Compound; Space group; Theory; Remark; ΔE_f [eV/atom]
Cu2B2STeSe2; C2; PBEsol; -; -0.11
hexagonal AuBaAs; P63/mmc; PBEsol; -; -0.93
RbMgAsBr6; P312; PET-OMat-S (machine-learned potential); -; -1.24
rhombohedral Al7P2As4Sb; R3m; r2SCAN; -; -0.58
Pd5Pb7; I4mm; HSE06; -; -0.34
monoclinic Ca2Pb2IBr7; Cm; r2SCAN+D3(BJ); -; -1.82
cubic Li3PTe4; P-43m; HSE06; -; -0.57
tetragonal CuTaTi; P4/nmm; r2SCAN; -; -0.07
tetragonal NiRb2Br5; I4mm; LDA; doubtful: it includes the strain energy of another functional's geometry; -1.31
tetragonal MoWV2Ta2; P4mm; PBEsol; -; -0.07
cubic InCu4Ca; F-43m; PBEsol; -; -0.18
CsAgSiF6; P312; PET-MAD-S 1.6 (machine-learned potential); -; -2.94
rhombohedral Zn2CaSO6; R-3; r2SCAN; -; -1.65
In4SnPb3; C222; AM05; -; 0.01
monoclinic Ti2La2O7; C2/m; HSE06; -; -3.50
NaRhBr6; R-3; HSE06; -; -0.55
rhombohedral Zr2Nb2C3; R3m; PBEsol; -; -0.69
tetragonal Pd5CuV2; I4/mmm; SevenNet-0 (machine-learned potential); -; -0.20
tetragonal Ta2HfCN2; I4mm; r2SCAN; -; -1.22
tetragonal Sn4AuPt; P4/mmm; HSE06; -; -0.27
orthorhombic CSi5; Imm2; LAK; doubtful: it includes the strain energy of another functional's geometry; 0.16
La2MnFeO6; R-3; r2SCAN+rVV10; -; -2.94
rhombohedral KClF2; R-3m; rSCAN; doubtful: it includes the strain energy of another functional's geometry; -1.79
Pb2CdSnS4; R3m; optB88-vdW; -; -0.68
BiSb3Te6; Pm; LDA; -; -0.14
trigonal InGaAsBi; P3m1; HSE06; -; -0.19
trigonal HfScSbO6; P312; r2SCAN; -; -2.86
monoclinic Zn2Mg2OTe3; Cm; LDA; doubtful: it includes the strain energy of another functional's geometry; -0.85
rhombohedral Na2KP; R3m; r2SCAN; -; -0.39
PdCuGa2; Fm-3m; LDA; -; -0.32
monoclinic Y2K2Se3S; Cm; PET-OMat-S (machine-learned potential); -; -1.77
rhombohedral LiRb2Cs3Sb2; R-3m; SevenNet-0+D3(BJ) (machine-learned potential); -; -0.41